Ru2Si (Pnma), interstitial C next to a vacancy of Ru, vacancy on the 4c Ru site whose nearest neighbor is Si at 2.45 Å; DFT (PBEsol) (remark: not checked against measurements); formation energy relative to that of C's most stable site (extreme Ru-rich limit, where a native defect costs no energy): 1.58 eV; formation energy relative to that of C's most stable site (extreme Si-rich limit, where a native defect costs no energy): 0.90 eV; formation energy relative to that of C's most stable site (chemical potentials midway between their two extremes): 1.24 eV
α-cristobalite SiO2(101) with a single-silanol density of 4.9 nm⁻², reaction O-InEt2* + NH3 → O-InEt(NH2)* + C2H6 (co-reactant's ligand exchange; following O-H* + InEt3 → O-InEt2* + C2H6; the grafted In is bonded to one O and one OH of the surface), 1.63 nm² supercell; transition-state theory on HSE06-D3(BJ)//r²SCAN+rVV10 (remark: r2SCAN+rVV10 missed its lab check on barriers; a lower path may exist); log10 of the rate of crossing the barrier in s⁻¹ (from the gas at 1 Torr, per free site, 100 °C): -2.5; log10 of the rate of crossing the barrier in s⁻¹ (from the gas at 1 Torr, per free site, 200 °C): -1.4; log10 of the rate of crossing the barrier in s⁻¹ (from the gas at 1 Torr, per free site, 300 °C): -0.6; log10 of the rate of crossing the barrier in s⁻¹ (from the gas at 1 Torr, per free site, 400 °C): -0.1; log10 of the rate constant of crossing the barrier in s⁻¹ (from the adsorbed state, 100 °C): -2.2; log10 of the rate constant of crossing the barrier in s⁻¹ (from the adsorbed state, 200 °C): 1.0
m-HfO2, complex of an O vacancy and Lu substituting for Hf, O site, CN = 3 (Hf), d_avg = 2.08 Å, M = 0 μB (q = -1), 1 μB (q = -2); HSE06 + one-dimensional multiphonon theory (remark: the pair isn't bound at some charges; such values missed their lab check badly, and real capture can be far faster); direct multiphonon capture cross-section at 300 K (electron capture at charge -1): 8.9e-19 cm²; direct multiphonon capture cross-section at 150 K (electron capture at charge -1): 2.4e-20 cm²; direct multiphonon capture cross-section at 450 K (electron capture at charge -1): 5.1e-18 cm²; direct multiphonon capture coefficient at 300 K (electron capture at charge -1): 8.4e-12 cm³/s; activation energy of the capture cross-section near 300 K (electron capture at charge -1): 0.12 eV
SiO2/Si(001), O atom (bonded to 2 Si at 1.63 to 1.64 Å with an angle of 149°; 1.6 Å from the defect's centre; 0.7 Å into the Si from the interface) at a Si dangling bond (backed by two Si and one O) (charge 0; spin moment 1 μB; 1.3 Å into the Si from the interface) in a stack; r²SCAN ΔSCF on HSE06 geometries (remark: atoms' shifts narrowly missed their lab check; one small model of the interface; the mean of any spin-split line); core-level O 1s binding-energy shift (relative to the same atom without the defect): -0.09 eV
Ti2CN (I4_1/amd), vacancy-mediated Y diffusion, ordered-alloy cell, substitutional defect at Ti as a complex with a Ti monovacancy; DFT (r2SCAN); Bader charge of Y (at the transition state): 1.80 e; magnetic moment of Y (at the transition state): 0 μB; relaxation volume (at the transition state): 15.1 Å³; shortest Y-N distance (at the transition state): 2.21 Å; shortest Y-C distance (at the transition state): 2.29 Å
gas-phase abstraction Mo((CH3)3CN)2Cl2 + SiCl3 → Mo((CH3)3CN)2Cl + SiCl4; r²SCAN-D4//ωB97X-D3(BJ) (remark: the same calculation in ωB97M-V missed its lab check on activation energies); activation enthalpy at 298 K (from separated reactants, doublet path): 1.8 kJ/mol
net reaction WF6 (gas) + 2 (CH3)2NNH2 (gas) ⟶ W (solid) + 2 CH3NCH2 (gas) + N2 (gas) + 6 HF (gas); CCSD(T) with measured sublimation enthalpies; reaction enthalpy at 298 K: 1.72 eV
alpha-quartz GeO2 (P3_121), complex of a H interstitial defect and Al substituting for Ge, charge +1, spin 1/2, about C1 symmetry, nucleus: H with 1 O at 0.99 Å, part of the defect, 3.78 Å from the atom with the most spin; r²SCAN on HSE06 geometries (remark: HSE06, which gave the structure, may spread the hole too far); isotropic ¹H hyperfine coupling a: -0.33 MHz; axial ¹H hyperfine coupling b (A∥ = a + 2b): 1.05 MHz; net spin on the atom (in its Voronoi cell): 0.000 electrons
Ti2N (P4_2/mnm), vacancy-mediated Cr diffusion, substituting for Ti, as a complex with a vacant Ti site; PBEsol on r²SCAN geometries (remark: not checked against measurements; activation energies built on it missed their lab check); migration barrier (within the (001) plane): 2.81 eV; upper bound on the migration barrier (in all three dimensions): 2.81 eV; top of the highest hop in which the guest moves (above the lowest guest-vacancy pair): 2.81 eV
clean (-111) face of ZrO2 in the monoclinic phase, C atom (bonded to O and Co; one of 5 alike) of intact adsorbed dicobalt hexacarbonyl tert-butylacetylene, surface concentration Γ = 0.75 nm⁻²; r²SCAN ΔSCF on r²SCAN+rVV10 geometries (remark: not checked against measurements; at best metastable, as a reacted form is lower; less sure, as electrons probably drifted into a level that the hole pulls down); core-level C 1s binding-energy shift (relative to C bonded to O and Co in gaseous CCTBA, a mean over 6 such atoms): -1.19 eV; final-state (screening) part of the C 1s shift (relative to C bonded to O and Co in gaseous CCTBA, a mean over 6 such atoms): -0.99 eV
vitreous As2Se3, one H2 molecule, static geometry at the minimum-energy site of one simulation cell, centre 3.15 Å from the closest atom of the guest-free glass, closest contact H···As = 3.14 Å; r²SCAN+rVV10 (remark: a learned potential made the glass); harmonic wavenumber of the guest with the glass held still (highest mode): 4300 cm-1; harmonic wavenumber of the guest with the glass held still (2nd highest mode): 290 cm-1; harmonic wavenumber of the guest with the glass held still (3rd highest mode): 260 cm-1; harmonic wavenumber of the guest with the glass held still (4th highest mode): 210 cm-1; harmonic wavenumber of the guest with the glass held still (5th highest mode): 180 cm-1
amorphous multicomponent oxide with In, Ga and Zn cations in a mole ratio of 5:1:3, O atom (bonded to 2 In and 2 Zn at 2.03 to 2.32 Å), defect-free quenched configuration #6; HSE06 on r²SCAN geometries (remark: such values missed their lab check; a learned potential made the glass; the sign means little, as η is near 1); quadrupole coupling C_Q of ¹⁷O: 2.39 MHz
Co/Nb(100) (single adatom); transition-state theory on PBEsol with r²SCAN+rVV10's prefactor (remark: the same calculation in r2SCAN+rVV10 missed its lab check on barriers); rate per path of hopping in the easiest direction (25 °C): 5.9e-05 s⁻¹; rate per path of hopping in the easiest direction (100 °C): 0.13 s⁻¹; rate per path of hopping in the easiest direction (250 °C): 910 s⁻¹; rate per path of hopping in the easiest direction (400 °C): 120000 s⁻¹
surface step Ni(CH2CHCH2)(ads) → Ni(ads) + CH2CHCH2(ads) on NiAl(100) with Al termination; rev-vdW-DF2; Ni-C distance in the transition state (breaking bond): 2.83 Å; magnitude of the transition state's imaginary frequency (rigid slab): 173 cm-1; net Bader charge on the adsorbate in the transition state: -3.02 e; zero-point correction to the forward barrier: -0.06 eV
Ru (P6_3/mmc), cleavage through a sheet of Au on Ru sites in the (0001) plane, Au coverage 3.95 atoms nm⁻² or 1 per 4 primitive 1×1 cells, no net cell charge, cleavage through a 2.13 Å interlayer gap; DFT (r2SCAN); rigid separation energy (at a rigid opening of 2.2 Å): 4.501 J/m²; rigid separation energy (rigidly separated, far apart): 4.899 J/m²
reaction SiH3CH3* → CH3* + SiH3* on the Ru/Si termination of CsCl-type RuSi(110) precovered by Si at 14.4 per nm², surface cell area 0.97 nm²; RPBE//rev-vdW-DF2 (remark: the reactant is unbound in this method, so this means little); activation barrier from the adsorbed reactant: 2.22 eV